Computed values

When a neutral missing Ti atom in TiNbCo₄ in F4̄3m (24-atom supercell, referenced to the pure elements) is calculated with SevenNet-0 (machine-learned potential), the E_f is 2.72 eV.
When the (112̄0) face of wurtzite magnesium telluride (9.2 Å thick) is calculated with DFT-r2SCAN, the valence band maximum below the vacuum level is 6.20 eV.
We ran DFT-PBE on the (11-20) surface of A-type Y2O3 in P-3m1 (3.7 Å film) and found that its surface energy γ is 1.14 J/m2. In experiments on Y2O3 (cubic, Ia-3), the mean surface energy is 1.66 J/m² (surface enthalpy).
When the (100) face of KCdSb in P4/nmm (4.8 Å thick) is calculated with DFT-r2SCAN, the conduction band minimum below the vacuum level is 2.07 eV.
When the (100) face of antiferrodistortive STO (11.1 Å thick) is calculated with MACE-MPA-0 (machine-learned potential), the surface energy γ is 0.88 J/m2.
When As substituting for Se in Ga₂TeSe in P6₃mc (1/8 substitution) is calculated with PBE+D3(BJ) (remark: doubtful: the moment doesn't fit the electron count, so bands are partly filled on this k-mesh), the cell spin magnetic moment is 0.555 Bohr magnetons and the max. atomic spin moment ms is 0.049 Bohr magnetons.
We ran DFT (LDA) on Al substituting for Ge (next to 6 Co and 3 Ti) in Ti₃Co₃Ge₂Si in P3 (1/6 substitution) and found that its DOS within ~0.4 eV of EF is 0.747 states/eV per atom.
When Te substituting for Se (site 1 of 3) in WMoSSe₃ in P3m1 (1/12 substitution) is calculated with vdW-DF2 (remark: doubtful: it includes the strain energy of another functional's geometry), the substitution energy E_sub is 0.86 eV.
We ran DFT-PBEsol on Nb substituting for Hf (site 2 of 2) in Hf₄TiC₅ in C2/m (1/12 substitution) and found that its DOS within ~0.4 eV of EF is 0.171 states/eV per atom.
We ran PBE+D3(BJ) on In₄TeSSe₂ in Cm (remark: doubtful: the gap is so narrow that the bands may be inverted) and found that its average electron effective mass is 0.06 mₑ.
We ran r2SCAN+D4 on In₂Ga₃AlSbAs₅ in Cm (remark: doubtful: it includes the strain energy of another functional's geometry) and found that its ΔE_mix vs. Cm In₂Ga₃AlAs₆ and Cm In₂Ga₃AlSb₆ is 31.63 meV/atom.
When a (110) slab of MnZnS₂ (~7 Å slab cut parallel to the {100} planes of the cubic parent structure) is calculated with DFT-PBE, the net magnetization is 1.15 μB/atom.
When the (110) surface of HfTiN2 in P4/mmm (6.5 Å film) is calculated with DFT-PBE, the work function Φ is 2.30 eV.
When the neutral H interstitial in Ge₄Si in C2/m (Si-rich case, periodic cell with 30 atoms) is calculated with PET-MAD-S 1.6+D3(BJ) (machine-learned potential), the E_f is 1.35 eV.
When the (110) face of InP (indium phosphide) (12.5 Å thick) is calculated with HSE06@PBE, the valence band maximum below the vacuum level is 5.58 eV. In experiments on it, the ionisation energy is 5.77 eV (single crystal, (110) face, 1x1 surface).
When Bi substituting for Nb in Nb2CN in R-3m (1 in 14) is calculated with DFT-r2SCAN, the substitution energy E_sub is 6.82 eV.